Compound & Space group & System & Functional & Computed band gap [eV] \\
\hline
Pt3BaAs & No. 63 & (110) face, 10.9 Å thick film & HSE & 0.00 \\
Ni3Sb2As2 & P21/c & (010) surface, 15.9 Å film & HISS & 0.00 \\
Al2Ga3PAs4 & No. 8 & (010) face, 8.0 Å thick film & r2SCAN+D3(BJ)-ATM & 1.41 \\
Ga4Pt4La3 & No. 71 & - & HSE & 0.00 \\